Formula  Space group  System  Functional  Dilatation ΔV/V [%]
AuGaO2  R-3m  at 5 GPa  HSE06  -2.716
SrHOI  P6₃mc  at 6 GPa  r2SCAN  -12.43
Pb3Sn2SeTe4  I4mm  at 6 GPa  r2SCAN  -10.81
Pt₃Se₄Te₂  P3m1  at 0.5 GPa  r2SCAN+D3(BJ)  -1.185
magnesite (MgCO₃)  -  at 10 GPa  r2SCAN  -6.982
CuAgGa₂Br₈  C2  at 6 GPa  r2SCAN  -22.77
Hg₇Se₆Te  R3m  at 0.5 GPa  r2SCAN  -1.006
Cd₄Zn₃S₆Se  R3m  at 4 GPa  HSE06  -5.552
CsBe₄P₃  P4/mmm  at 16 GPa  HSE06  -17.60
ordered AuBr₀.₅I₀.₅  P-42₁m  at 2 GPa  r2SCAN+D3(BJ)  -7.606
GaAlNAs  P3m1  at 6 GPa  r2SCAN  -5.242
GaAl₂BN₄  I-4  at 9 GPa  r2SCAN  -3.447
Pt₂AuZn₃  P4/mmm  at 1.5 GPa  r2SCAN  -0.870
ordered Ga₀.₂Al₀.₈N  R3m  at 4 GPa  r2SCAN  -1.832
GeS₂  I-42d  at 4 GPa  r2SCAN  -12.79
SiGe  P-6m2  at 6 GPa  r2SCAN  -5.990